DFT results

Q: What does r²SCAN give for V3Mo2Ru (Cmmm)?
A: The formation energy is -0.26 eV/atom.

Task: estimate the r²SCAN result for LiAg4F5 (I4).
Answer: formation energy -1.54 eV/atom

Task: estimate the r²SCAN result for Rb3Au7 (Cmmm) (spin polarisation off).
Answer: formation energy -0.31 eV/atom

Task: estimate the r²SCAN result for HfNi2B2 (I4/mmm).
Answer: formation energy -0.68 eV/atom

Task: estimate the GGA-PBEsol result for Mg2Ni2H5 (P4/mmm).
Answer: formation energy -0.26 eV/atom

Q: What does r²SCAN give for ZrIrBi (F-43m)?
A: The formation energy is -0.79 eV/atom.

Q: What does r²SCAN give for Ca3Zn2Ge3 (Cmcm)?
A: The formation energy is -0.61 eV/atom.

Q: What does r²SCAN give for Sr4CaCl10 (Immm)?
A: The formation energy is -2.82 eV/atom.

Task: estimate the r²SCAN result for Mn5Al (Cmmm).
Answer: formation energy -0.10 eV/atom

Task: estimate the r²SCAN result for Ho2Ru3Ge5 (Ibam).
Answer: formation energy -0.68 eV/atom

Task: estimate the r²SCAN result for HfPtGa (Pnma).
Answer: formation energy -0.98 eV/atom

Task: estimate the GGA-PBEsol result for Ti3Ir3Al2 (P4/mmm).
Answer: formation energy -0.78 eV/atom

Task: estimate the r²SCAN result for SrPbTi2O6 (Amm2).
Answer: formation energy -3.00 eV/atom

Task: estimate the r²SCAN result for CaYNi (Cmcm).
Answer: formation energy -0.22 eV/atom

Q: What does r²SCAN give for Ti2S3 (C2/m) (spin polarisation off)?
A: The formation energy is -1.62 eV/atom.

Task: estimate the r2SCAN+rVV10 result for stannite Cu2HgGeTe4.
Answer: formation energy -0.12 eV/atom